formula  system  functional  remark  Bader charge of Rh (ground state) [e]  Bader charge of Rh (with the core hole, counting its charge) [e]
pristine rhodium (111) substrate  surface Rh atom (bonded to 9 Rh, and to Cl and Ti of the adsorbate; 0.1 Å above the adsorbate-free surface's top heavy atom; one of 2 alike) beside the adsorbed product of the step TiCl3* → TiCl2* + Cl* (earlier: TiCl4 dissociates at its bond to Cl), surface coverage 1.01 nm⁻²  r2SCAN on r2SCAN+rVV10 geometries  the product may have lower forms  0.04  -0.08